With DFT-r2SCAN, we obtain for MnFe2Ir3 in P-3m1 a calculated bandgap of 0.00 eV.

With r2SCAN+rVV10, we obtain for Na$_2$PdS$_6$ in I4/m, no. 87 a net spin moment of 0.00 μB per atom.